Calculated properties

La2Ni3MnSn4 (P-4m2) by MS-B86bl (remark: not the ground state) => N(E) within ~0.2 eV of E_F 0.599 states/eV per atom, near-E_F spin polarization -7.55 %, largest single-site spin moment (m_max) 3.873 μ_B